DFT results

Task: estimate the DFT-PBEsol result for NbNi2Al8 (Immm, no. 71).
Answer: volume 14.7 Å³/atom

Q: What does r2SCAN+rVV10+SOC give for LaIrIn2 (Cmcm, no. 63) (remark: doubtful: it includes the strain energy of another functional's geometry)?
A: The formation energy is -0.61 eV/atom.

Q: What does rMS-RPBEl give for BaAs3 (P21/c) (on the lattice of BaP3)?
A: The hole mass (harmonic mean over directions) is 0.924 m_e and the median energy of the optical transitions is 3.289 eV.

Task: estimate the DFT (r2SCAN) result for Hf4Ru3Co (Pmmm, no. 47) (+0.5% biaxial strain in the (001) plane).
Answer: net magnetic moment 0.16 μB/atom

Q: What does DFT (r2SCAN) give for IrGa (Pnma)?
A: The density of states within about 0.4 eV of the Fermi level is 0.485 states/eV per atom.

Task: estimate the PBEsol+DMFT result for In3Au2Co2Sb3 (P3m1, no. 156).
Answer: computed band gap 0.00 eV

Task: estimate the TASK result for W5AlN6 (P3m1, no. 156).
Answer: density of states within about 0.4 eV of the Fermi level 0.515 states/eV per atom

Task: estimate the HSE06+D3(BJ) result for Hf4Pd4BiSb3 (Fmm2, no. 42).
Answer: computed band gap 0.00 eV